Simulation summary

crystal	symmetry	functional	remark	ΔH_mix relative to Ba2VO4 (I4/mmm) and Pb2VO4 (I4/mmm) [meV/atom]
BaPb3V2O8	Amm2, #38	DFT-HSE06	doubtful: it includes the strain energy of another functional's geometry	-20.07